First-principles data

## amorphous In2O3, O atom (bonded to 4 In; 3.74 Å from the defect) at interstitial H (charge +1; as a hydroxyl; nearest metals In at 2.9 Å, In at 2.9 Å, In at 2.9 Å, In at 3.1 Å and In at 3.1 Å)
LAK on r2SCAN geometries results
remark: such values missed their lab check; a learned potential made the glass
¹⁷O NMR quadrupolar coupling parameter C_Q: 2.40 MHz

## amorphous indium gallium zinc oxide with an atomic ratio of In:Ga:Zn = 3:1:1, O atom (bonded to 4 In at 2.12 to 2.38 Å), defect-free, quenched sample 3
r2SCAN with semicore states results
remark: such values missed their lab check; a learned potential made the glass
¹⁷O NMR quadrupolar coupling parameter C_Q: 2.99 MHz